crystal, space group, theory, enthalpy of formation [eV/atom]
CoSmGe, "Pnma, orthorhombic", GGA-PBEsol, -0.5